r2SCAN+rVV10 run on (101) surface of α-cristobalite SiO2 with 4.9 Q³ silanols per nm², reaction O-Al(NMe2)2* + NH3 → O-Al(NH2)(NMe2)* + HNMe2 (co-reactant's ligand exchange; following O-H* + Al(NMe2)3 → O-Al(NMe2)2* + HNMe2; the grafted Al is bonded to one O and one OH of the surface), 1.63 nm² cell (remark: this method missed its lab check on barriers; a higher saddle may lie on the way; the saddle covers only a later part of the step; the saddle covers only part of the step) finished: E_a,rev (from adsorbed products) = 0.16 eV
r2SCAN+rVV10 run on Cl/Ge(100)-(2×1) with Cl-Ge-Ge-Cl dimers, etch step (*Ge)2GeCl2 + H2O(g) → (*Ge)GeCl2(OH) + *GeH (H2O breaking the Ge-Ge back bond; once the site has reacted with 1 Cl2), 1.28 nm² cell (remark: this method missed its lab check on barriers; a higher saddle may lie on the way; includes the strain of a crowded layer; the saddle covers only a later part of the step; the saddle covers only part of the step) finished: backward barrier = 0.68 eV